DFT results

Formula	System	Functional	Wiberg bond order between the central Si and the leaving C	IAO-derived charge of the silicon center [e]	IAO partial charge of the leaving carbon atom [e]	Wiberg bond order of the Si–O bond being formed
first transition state in the aqueous cleavage of the Si-C bond of Si(CH2SiH3)(OH)2-CH2SiH3 (a cluster model of SiC or SiCO) by OH⁻	3 further explicit waters, etchant at 1 mol/L, associative path; at this point: Si-O forms	ωB97M-V/SMD//B3LYP-D4	0.75	1.67	-1.10	0.27